gaseous W(NH2)2, name: diamidotungsten
functional: ωB97X-D3(BJ)
remark: a ground state's spin is unsure
W-N distance (center to ligand): 1.977 Å
N-W-N angle: 143 degrees